Simulation summary

Task: estimate the HSE06 on r2SCAN geometries result for an In atom (bonded to 5 O and 1 H; to 5 O without the defect; 2.30 Å from the defect) at interstitial H (charge -1; as H on metal; nearest metals In at 1.8 Å, In at 2.3 Å, Ga at 3.2 Å, Zn at 3.5 Å and Ga at 3.5 Å) in amorphous InGaZnO4 of low density (5.53 g/cm³) (remark: such values missed their lab check, which had only other elements; a learned potential made the glass; usually not the lowest form at this charge).
Answer: ¹¹⁵In quadrupolar coupling constant C_Q 268 MHz